First-principles data

Task: estimate the DFT-HSE06 result for the magnesium–phosphorus complex (Mg_Si–P_Si) in low quartz (silica) (most stable geometry for each charge state) (remark: not checked against measurements).
Answer: defect relaxation volume for q = 0 9.0 Å^3

Q: What does DD-r2SCAN give for C on O's site next to S on O's site in monoclinic HfO2 (P21/c) (in its lowest form at each charge) (remark: the supercell may bias an open shell's anisotropy; not checked against measurements)?
A: The lowest of the three principal elastic dipole components, charge +1, Fermi level pinned to the VBM (positive = lattice dilation) is 1.4 eV, the middle of the three eigenvalues of the elastic dipole P, charge state q = +1, Fermi level pinned at the VBM, P > 0 for expansion is 11.4 eV and the largest principal value of the elastic dipole tensor in charge state +1 with the Fermi level at the VBM (positive for lattice expansion) is 17.0 eV.

Q: What does r2SCAN+rVV10 give for the band of the O-H stretch of OH bonded to two Zr (one mode per cell) at the reacting site after the step O-H* + HfCl4 → O-HfCl3* + HCl on hydroxyl-covered monoclinic ZrO2(-111) with 4.5 bridged OH groups per nm² (lateral cell size 1.3 nm²) (remark: the product may have lower forms)?
A: The avg. bond length (stretching bonds) is 0.968 Å and the k_∥ (Cartesian, interatomic, along the bond) is 47.2 eV/Å².

Task: estimate the r2SCAN molecular dynamics result for the recoil ejection of Ga(NH2) from the surface of GaN(10-10), with one NH2 on each top Ga and one H on each top N (kick along the outward normal to the group Ga(NH2) as a whole, which has 3 Ga-N bonds to the surface and whose Ga lies 2.47 Å below the highest atom, 0.99 nm² cell at 0 K, one trajectory after a recoil of 12.65 eV) (remark: may be off, as the trajectory didn't conserve energy well).
Answer: maximum substrate atom displacement at the moment of Ga(NH2) escape 2.10 Å

Q: What does DFT-HSE06 give for the magnesium–silicon complex (Mg_Al–Si_Al) in α-alumina (charge -1, spin 1/2, about C1 symmetry, nucleus: O with 3 Al at 1.79 to 1.92 Å, 2.35 Å from the atom with the most spin) (remark: this charge is never the stable one)?
A: The ¹⁷O hyperfine coupling (A_xx + A_yy + A_zz)/3 is -108 MHz, the electron–nuclear dipolar coupling constant T for ¹⁷O (A∥ = A_iso + 2T) is -13.3 MHz, the ¹⁷O nuclear quadrupole coupling e²Qq/h is 2.60 MHz, the quadrupole asymmetry parameter is 0.77, the net spin within the atom's Voronoi cell is 0.097 electrons and the site-projected net spin of s character (PAW sphere) is 0.012 electrons.

Q: What does r2SCAN + T-matrix and Boltzmann transport give for silicon on the oxygen site (Si_O) in c-indium oxide (defect charge +4, off-center Si resembling an interstitial next to a vacancy, scattering by free carriers excluded, 1e20 defects per cm³) (remark: this method missed its lab check on dopants that give free carriers; the defect's scattering is probably a little low)?
A: The LTC at 300 K with the defect modelled solely by changes in interatomic force constants is 6.39 W/(m K).

Task: estimate the r2SCAN ΔSCF result for Bi on Ge's site next to N on Ge's site in diamond-cubic Ge (Fd-3m) (at the measured lattice, charge 0, atom: Ge with 1 N at 1.95 Å and 3 Ge at 2.44 to 2.54 Å, 2.0 Å from the defect) (remark: such values missed their lab check; one k-point can split like atoms by about 0.3 eV).
Answer: Ge 2p binding energy shift with respect to the pristine bulk 0.47 eV, initial-state component of the germanium 2p XPS chemical shift, referenced to the defect-free host 0.35 eV and final-state contribution to the Ge 2p core-level shift relative to the perfect crystal 0.12 eV

Q: What does r2SCAN+rVV10 give for polar orthorhombic (Pca21) Hf0.5Zr0.5O2 ((101) film at +1% biaxial strain, one quasi-random Hf16Zr16O64 cell, uniform polarization reversal with oxygen crossing the cation planes, through Pbcm)?
A: The average displacement of the anions with respect to the cations is 0.710 Å and the effective charge per anion over the polarization reversal path is -2.04 e.

Q: What does r2SCAN + harmonic transition-state theory give for a Si dangling bond (backed by three Si) near the interface of HfSiO4 on Si(001) (0.5 Å into the Si from interface 2, the lower (001) face of Si against HfSiO4, total charge 0, reaction: Si-H + H′2 → Si-H′ + HH′) (remark: one path at one site in one model; only H's modes are counted; no tunnelling; the same calculation in HSE06 missed its lab check)?
A: The ratio of forward rate constants for H and D, k_f(H)/k_f(D), at 125 °C is 2.6, the ratio of forward rate constants for H and D, k_f(H)/k_f(D), at 400 °C is 2.2, the deuterium kinetic isotope effect (k_H/k_D) for the backward reaction at 125 °C is 2.5 and the deuterium kinetic isotope effect (k_H/k_D) for the backward reaction at 400 °C is 2.2.

Q: What does ωB97M-V/C-PCM//B3LYP-D4 give for acid hydrolysis of the Si–N bond in the silicon nitride cluster model Si(OH)3-NHSiH3 by H3O⁺ in aqueous solution (1 M etchant, no further explicit water, associative path) (remark: this method missed its lab check; with so few waters the separated reactants lie too high, so the etchant seems too reactive)?
A: The ΔG of the reactant complex vs. separated reactants (25 °C) is -53.3 kJ mol⁻¹, the Gibbs free energy of the intermediate (adduct) relative to the separated reactants at 25 °C is -47.3 kJ mol⁻¹, the G_rel(TS2) at 25 °C (Si–N bond rupture, isolated reactants = 0) is 4.5 kJ mol⁻¹ and the ΔG of the product complex vs. separated reactants (25 °C) is -118.6 kJ mol⁻¹.

Q: What does TASK on r2SCAN+rVV10 geometries give for Fe-substituted 2H-MoSe2 (P63/mmc, 4.17% of Mo replaced, N_Fe = 6.7×10²⁰ cm⁻³) (bulk layered crystal, periodic neutral dopants, undoped r2SCAN+rVV10 lattice, site symmetry mm2, no SOC) (remark: not checked against measurements; another form is close in energy, and other methods may prefer it)?
A: The Fe contribution to the conduction band minimum is 7.8 % and the CB edge exchange splitting (minority spin minus majority spin) is -0.049 eV.

Task: estimate the r2SCAN ΔSCF on r2SCAN+rVV10 geometries result for a C atom (in C2H6N; bonded to 3 H and N; C-N 1.45 Å; one of 2 alike) of reacted Sn(NMe2)4 (split into C4H12N2Sn (on Al and N), C2H6N (on Al and N) and C2H6N (on Al)) on bare, unpassivated (10-10) AlN (at a coverage of 0.59/nm²) (remark: not checked against measurements; other products may be lower).
Answer: C 1s core-level shift relative to C bonded to 3 H and N in gas-phase Sn(NMe2)4 -0.39 eV, initial-state contribution to ΔE_B(C 1s), referenced to the C site with one N and 3 H neighbors in Sn[N(CH3)2]4(g) 1.02 eV and ΔE_FS, final-state part of the C 1s CLS referenced to C bound to 3 H and N in gaseous Sn(N(CH3)2)4 -1.41 eV

Task: estimate the optB88-vdW//rev-vdW-DF2 result for BH3 adsorbed on Ir(111) precovered with 1.9 hfac per nm² (1.61 nm² cell, hfac: hexafluoroacetylacetonate) (remark: the same calculation in rev-vdW-DF2 missed its lab check on clean surfaces).
Answer: ΔE_ads (negative for stable adsorption) -2.44 eV